Simulation summary

Y₃C (Immm, No. 71) by vdW-DF3-opt2 -> ΔH_f -0.2 eV/atom
wurtzite ZnS (P6₃mc, No. 186), interstitial F by r²SCAN, against HSE06's band edges -> E_C − E_D 3.00 eV, defect acceptor level above the valence band edge 0.44 eV, depth of the defect's deepest level from the nearer band edge 0.44 eV